crystal  symmetry  system  theory  computed energy gap [eV]
CdHgS2  Pmc21  on the lattice of MgHgS2  AM05  0.4